Computed values

| compound | space group | functional | result |
|---|---|---|---|
| MoNi6Cu | P4/mmm | DFT (r2SCAN) | Fermi-level DOS projected onto Mo 4d orbitals (per eV per Mo atom) 0.57; Fermi-level DOS projected onto Ni 3d orbitals (per eV per Ni atom) 0.70; Fermi-level DOS projected onto Cu 3d orbitals (per eV per Cu atom) 0.28 |
| Y5RuSn2 | Pnma | DFT (r2SCAN) | Fermi-level DOS projected onto Y 4d orbitals (per eV per Y atom) 0.81; Fermi-level DOS projected onto Ru 4d orbitals (per eV per Ru atom) 0.26; Fermi-level DOS projected onto Sn 5s orbitals (per eV per Sn atom) 0.012; Fermi-level DOS projected onto Sn 5p orbitals (per eV per Sn atom) 0.23 |